Computed values

the aqueous cleavage of the Si-N bond of SiF3-NHSiH3 (a cluster model of silicon nitride) by F⁻, no further explicit waters, etchant at 1 mol/L, associative path by ωB97M-V/SMD//B3LYP-D4 (remark: this method missed its lab check; with so few waters the separated reactants lie too high, so the etchant seems too reactive) → Gibbs free energy of association of the separated reactants into the reactant complex at 25 °C -21.7 kJ mol⁻¹, Gibbs free energy of the first transition state (Si-F bond formation) relative to the separated reactants at 25 °C -9.2 kJ mol⁻¹, ΔG(separated reactants → intermediate adduct) at 25 °C -115.1 kJ mol⁻¹, free energy of the product complex with respect to the isolated reactants at 25 °C 103.6 kJ mol⁻¹
NH$_2$O⁻-induced splitting of SiF$_3$-OSi(OH)$_3$ (SiO$_2$ model cluster) at its Si–O bond under aqueous conditions, extra explicit waters: 3, etchant: 1 M, mechanism: associative by LC-ωPBE-D3(BJ)/SMD//B3LYP-D4 (remark: this method missed its lab check) → Gibbs free energy of association of the separated reactants into the reactant complex at 25 °C -37.3 kJ mol⁻¹, Gibbs free energy of the first transition state (Si-O bond formation and H transfer) relative to the separated reactants at 25 °C -25.8 kJ mol⁻¹, relative free energy ΔG of the adduct IM1 at 25 °C (separated reactants taken as zero) -79.2 kJ mol⁻¹, G(INT2, adduct) − G(separated reactants) at 25 °C -64.0 kJ mol⁻¹, ΔG(separated reactants → adduct IM3) at 25 °C -96.2 kJ mol⁻¹, ΔG(TS4) vs. separated reactants (Si-O breaks, H transfer, 25 °C) -40.8 kJ mol⁻¹
the aqueous cleavage of the Si-Si bond of SiH2(OH)-SiF3 (a cluster model of silicon) by HF, 3 further explicit waters, etchant at 1 mol/L, associative path by LC-ωPBE-D3(BJ)/SMD//B3LYP-D4 (remark: this method missed its lab check) → Gibbs free energy of association of the separated reactants into the reactant complex at 25 °C 21.1 kJ mol⁻¹, ΔG‡(TS1) relative to separated reactants (Si–F formation + 2 H transfers, 25 °C) 31.9 kJ mol⁻¹, relative free energy ΔG of the adduct IM1 at 25 °C (separated reactants taken as zero) 24.4 kJ mol⁻¹, Gibbs free energy ΔG at 25 °C of the second transition state, in which the Si–Si bond breaks, referenced to infinitely separated reactants 51.9 kJ mol⁻¹, ΔG of the second intermediate vs. separated reactants (bond broken, new group bound to the center, 25 °C) 47.2 kJ mol⁻¹, Gibbs free energy change from the separate reactants to transition state 3 (forming the Si–O bond and transferring H) at 25 °C 32.5 kJ mol⁻¹
aqueous cleavage of the Si-C bond of Si(OH)3-C2H5 (a cluster model of a low-k film, as made or after a plasma) by OH⁻, extra explicit waters: 3, etchant: 1 M, mechanism: associative by LC-ωPBE-D3(BJ)/SMD//B3LYP-D4 (remark: this method missed its lab check) → Gibbs free energy of association of the separated reactants into the reactant complex at 25 °C 3.5 kJ mol⁻¹, Gibbs free energy of the first transition state (Si-O bond formation) relative to the separated reactants at 25 °C 58.0 kJ mol⁻¹, ΔG(separated reactants → intermediate adduct) at 25 °C 46.4 kJ mol⁻¹, ΔG‡(TS2) with respect to the separated reactants for Si–C scission with H transfer at 25 °C 148.3 kJ mol⁻¹, free energy of the product complex with respect to the isolated reactants at 25 °C -93.9 kJ mol⁻¹
aqueous cleavage of the Si-Si bond of SiH2(OH)-SiH2CH3 (a cluster model of carbon-doped silicon) by F⁻, extra explicit waters: 3, etchant: 1 M, mechanism: associative by ωB97M-V/C-PCM//B3LYP-D4 (remark: this method missed its lab check) → Gibbs free energy of association of the separated reactants into the reactant complex at 25 °C 21.9 kJ mol⁻¹, relative free energy ΔG of the adduct IM1 at 25 °C (separated reactants taken as zero) 31.3 kJ mol⁻¹, Gibbs free energy ΔG at 25 °C of the second transition state, in which the Si–Si bond breaks, referenced to infinitely separated reactants 73.3 kJ mol⁻¹, ΔG of the second intermediate vs. separated reactants (bond broken, new group bound to the center, 25 °C) 65.0 kJ mol⁻¹, ΔG(separated reactants → TS3) at 25 °C with 2 H transfers in TS3 63.6 kJ mol⁻¹, free energy of the product complex with respect to the isolated reactants at 25 °C -77.2 kJ mol⁻¹
rupture of the Si–N linkage of SiF₃–NHSi(OH)₃ (a molecular model of silicon nitride) by HF and H₃O⁺ acting together in water, with 3 extra water molecules treated explicitly, 1 mol L⁻¹ preassembled etchant, via an associative pathway by ωB97M-V/SMD//B3LYP-D4 (remark: this method missed its lab check) → Gibbs free energy of association of the separated reactants into the reactant complex at 25 °C 22.8 kJ mol⁻¹, Gibbs free energy of the first transition state (Si-F bond formation and H transfer) relative to the separated reactants at 25 °C 35.5 kJ mol⁻¹, relative free energy ΔG of the adduct IM1 at 25 °C (separated reactants taken as zero) 14.4 kJ mol⁻¹, TS2 free energy referenced to the free reactants (H-transfer step, T = 25 °C) 25.8 kJ mol⁻¹, G(INT2, adduct) − G(separated reactants) at 25 °C -20.7 kJ mol⁻¹, Gibbs free energy change from the separate reactants to transition state 3 (forming the Si–O bond and transferring H) at 25 °C -8.3 kJ mol⁻¹
H$_3$PO$_4$-assisted attack of water on Si(OH)$_3$-OTi(OH)$_3$ (a cluster representing titanium silicate) that breaks the Si–O bond in aqueous solution, extra explicit waters: 3, etchant: 1 M, mechanism: associative by ωB97M-V/C-PCM//B3LYP-D4 (remark: this method missed its lab check; includes the metal's uptake of water; the metal may hold too few waters; forms with a further bridge, which can be much lower, were left out) → Gibbs free energy of association of the separated reactants into the reactant complex at 25 °C 13.6 kJ mol⁻¹, relative free energy ΔG of the adduct IM1 at 25 °C (separated reactants taken as zero) 61.2 kJ mol⁻¹, TS2 free energy referenced to the free reactants (H-transfer step, T = 25 °C) 101.4 kJ mol⁻¹, G(INT2, adduct) − G(separated reactants) at 25 °C 94.4 kJ mol⁻¹, Gibbs free energy of TS3 (Si-O bond cleavage and H transfer) relative to the separated reactants at 25 °C 95.1 kJ mol⁻¹, free energy of the product complex with respect to the isolated reactants at 25 °C 46.2 kJ mol⁻¹
the aqueous cleavage of the Hf-N bond of Hf(NH2)3-NHHf(NH2)3 (a cluster model of a nitrogen-rich nitride of Hf) by HF, 3 further explicit waters, etchant at 1 mol/L, a path on which the metal first binds the new group by r2SCAN-D4/SMD//B3LYP-D4 (remark: this method missed its lab check; includes the metal's uptake of water; the metal may hold too few waters; forms with a further bridge, which can be much lower, were left out) → Gibbs free energy of association of the separated reactants into the reactant complex at 25 °C -375.1 kJ mol⁻¹, Gibbs free energy of the first transition state (Hf-F bond formation) relative to the separated reactants at 25 °C -370.4 kJ mol⁻¹, relative free energy of the pre-cleavage intermediate carrying a new non-aqua ligand on the metal (25 °C, sum of isolated reactants set to zero) -442.0 kJ mol⁻¹, Gibbs energy of the Hf–N cleavage transition state (TS2) at 25 °C measured from the reactants at infinite separation -401.9 kJ mol⁻¹, free energy of the product complex with respect to the isolated reactants at 25 °C -410.1 kJ mol⁻¹
H$_2$F$_3$⁻ attack on the germanium model cluster GeH(GeH$_3$)$_2$-H in water with cleavage of the Ge–H bond, microsolvated by 3 additional H2O, c(etchant) = 1 mol/L, direct path without an adduct by r2SCAN-D4/SMD//B3LYP-D4 (remark: this method missed its lab check) → Gibbs free energy of association of the separated reactants into the reactant complex at 25 °C 29.1 kJ mol⁻¹, activation free energy ΔG‡ for Ge–H scission with Ge–F bond formation and H transfer at 25 °C (referenced to infinitely separated reactants) 122.4 kJ mol⁻¹, free energy of the product complex with respect to the isolated reactants at 25 °C 22.6 kJ mol⁻¹
HF$_2$⁻-induced splitting of Si(NH$_2$)$_3$-N(CH$_3$)SiH$_3$ (SiCN model cluster) at its Si–N bond under aqueous conditions, extra explicit waters: 3, etchant: 1 M, mechanism: associative by r2SCAN-D4/SMD//B3LYP-D4 (remark: this method missed its lab check) → Gibbs free energy of association of the separated reactants into the reactant complex at 25 °C 9.5 kJ mol⁻¹, Gibbs free energy of the first transition state (Si-F bond formation) relative to the separated reactants at 25 °C 30.6 kJ mol⁻¹, relative free energy ΔG of the adduct IM1 at 25 °C (separated reactants taken as zero) -26.9 kJ mol⁻¹, G(INT2, adduct) − G(separated reactants) at 25 °C 30.8 kJ mol⁻¹, ΔG(separated reactants → adduct IM3) at 25 °C -4.8 kJ mol⁻¹, ΔG(isolated reactants → Si–N cleavage TS4) at 25 °C 7.1 kJ mol⁻¹
splitting of the silicon model compound Si(SiH$_3$)(OH)F-SiH$_3$ at the Si-Si bond by the F⁻ anion in water, extra explicit waters: 3, etchant: 1 M, mechanism: associative by ωB97M-V/SMD//B3LYP-D4 (remark: this method missed its lab check) → Gibbs free energy of association of the separated reactants into the reactant complex at 25 °C 17.6 kJ mol⁻¹, relative free energy ΔG of the adduct IM1 at 25 °C (separated reactants taken as zero) 1.0 kJ mol⁻¹, Gibbs free energy ΔG at 25 °C of the second transition state, in which the Si–Si bond breaks, referenced to infinitely separated reactants 42.7 kJ mol⁻¹, ΔG of the second intermediate vs. separated reactants (bond broken, new group bound to the center, 25 °C) 30.5 kJ mol⁻¹, ΔG(separated reactants → TS3) at 25 °C with 2 H transfers in TS3 42.5 kJ mol⁻¹, free energy of the product complex with respect to the isolated reactants at 25 °C -114.5 kJ mol⁻¹
F⁻ attack on B(OH)F–OSi(OH)$_3$ with B–O bond rupture in water (molecular model of borosilicate glass), extra explicit waters: 3, etchant: 1 M, mechanism: associative by LC-ωPBE-D3(BJ)/SMD//B3LYP-D4 (remark: this method missed its lab check) → Gibbs free energy of association of the separated reactants into the reactant complex at 25 °C -3.3 kJ mol⁻¹, Gibbs free energy of the first transition state (B-F bond formation) relative to the separated reactants at 25 °C 18.0 kJ mol⁻¹, ΔG(separated reactants → intermediate adduct) at 25 °C -27.8 kJ mol⁻¹, free energy of the product complex with respect to the isolated reactants at 25 °C -19.7 kJ mol⁻¹
wet-etch step in which aqueous F⁻ breaks the Si-O bond of the SiO$_2$ cluster model Si(OH)$_3$-OSi(OH)$_3$, extra explicit waters: 6, etchant: 1 M, mechanism: associative by LC-ωPBE-D3(BJ)/SMD//B3LYP-D4 (remark: this method missed its lab check) → Gibbs free energy of association of the separated reactants into the reactant complex at 25 °C -17.3 kJ mol⁻¹, Gibbs free energy of the first transition state (Si-F bond formation) relative to the separated reactants at 25 °C 22.1 kJ mol⁻¹, ΔG(separated reactants → intermediate adduct) at 25 °C 15.6 kJ mol⁻¹, Gibbs energy of the Si–O cleavage transition state (TS2) at 25 °C measured from the reactants at infinite separation 43.1 kJ mol⁻¹, free energy of the product complex with respect to the isolated reactants at 25 °C 11.0 kJ mol⁻¹
splitting by F⁻, with water as the solvent, of the Sn–N bond in the Sn(OH)$_3$-NHSn(OH)$_3$ cluster used to model the oxidised surface of a nitride of tin, 3 additional explicit H₂O, etchant at 1 mol L⁻¹, path starting with binding of the new group at the metal center by PBE0-D3(BJ)/SMD//B3LYP-D4 (remark: this method missed its lab check; includes the metal's uptake of water; the metal may hold too few waters; forms with a further bridge, which can be much lower, were left out) → Gibbs free energy of association of the separated reactants into the reactant complex at 25 °C -75.3 kJ mol⁻¹, Gibbs free energy of the first transition state (Sn-F bond formation) relative to the separated reactants at 25 °C -51.7 kJ mol⁻¹, relative free energy of the pre-cleavage intermediate carrying a new non-aqua ligand on the metal (25 °C, sum of isolated reactants set to zero) -106.9 kJ mol⁻¹, Gibbs energy of the Sn–N cleavage transition state (TS2) at 25 °C measured from the reactants at infinite separation -40.6 kJ mol⁻¹, free energy of the product complex with respect to the isolated reactants at 25 °C -102.5 kJ mol⁻¹
the aqueous oxidation of the Si-Sn bond of Si(OH)3-SnH3 (a cluster model of SiGeSn) by peracetic acid, 3 further explicit waters, etchant at 1 mol/L, multistep oxidation by PBE0-D3(BJ)/SMD//B3LYP-D4 (remark: this method missed its lab check) → Gibbs free energy of association of the separated reactants into the reactant complex at 25 °C 8.6 kJ mol⁻¹, Gibbs free energy of the first transition state (Si-O bond formation) relative to the separated reactants at 25 °C 67.0 kJ mol⁻¹, relative free energy ΔG of the adduct IM1 at 25 °C (separated reactants taken as zero) 55.8 kJ mol⁻¹, Gibbs free energy of TS2 (Si–Sn bond cleavage with H transfer) relative to the separated reactants at 25 °C 55.3 kJ mol⁻¹, ΔG of the second intermediate vs. separated reactants (bond broken, new group bound to the center, 25 °C) 24.1 kJ mol⁻¹, Gibbs energy of the third transition state relative to the separated reactants (Sn-O forms and O-O breaks, 25 °C) 42.4 kJ/mol
aqueous cleavage of the Si-Si bond of SiH3-SiH3 (a cluster model of silicon) by HO2⁻ (keeping its O-O bond), extra explicit waters: 3, etchant: 1 M, mechanism: associative by DLPNO-CCSD(T)/CBS//B3LYP-D4 plus ωB97M-V/SMD solvation (remark: this method missed its lab check) → Gibbs free energy of association of the separated reactants into the reactant complex at 25 °C 30.2 kJ mol⁻¹, Gibbs free energy of the first transition state (Si-O bond formation) relative to the separated reactants at 25 °C 32.4 kJ mol⁻¹, relative free energy ΔG of the adduct IM1 at 25 °C (separated reactants taken as zero) 24.4 kJ mol⁻¹, ΔG of the second intermediate vs. separated reactants (bond broken, new group bound to the center, 25 °C) 48.6 kJ mol⁻¹, ΔG(separated reactants → TS3) at 25 °C with 2 H transfers in TS3 68.2 kJ mol⁻¹, free energy of the product complex with respect to the isolated reactants at 25 °C -61.6 kJ mol⁻¹